{"formula": "W", "sg": "Im-3m", "case": "P substituting for W at a ⟨100⟩ edge dislocation, dislocation with b = ⟨100⟩ lying along ⟨011⟩ in the (011) slip plane, defect–image distance 8.9 Å along the line", "xc": "DFT-PBEsol", "d_NN(P) at the dislocation core [Å]": 2.44, "Löwdin Q(P), core site [e]": -0.04, "distance of the lowest-energy site from the dislocation core centre [Å]": 1.7, "excess Voronoi volume of the lowest-energy site, evaluated in the undecorated dislocation core [%]": -5.7}
{"formula": "SiC", "sg": "P63mc", "case": "P on Si's site at the C core of the basal 90° Shockley partial, 4H polytype, Burgers vector 1/3⟨1-100⟩, line along ⟨11-20⟩, glide plane (0001), core structure: glide set, with the single-period reconstruction, one defect per 12.3 Å of line", "xc": "DFT-r2SCAN", "nearest-neighbour distance of P in the bulk, charge state +1 [Å]": 1.82, "Löwdin atomic charge on P in the bulk (q = +1) [e]": 1.30}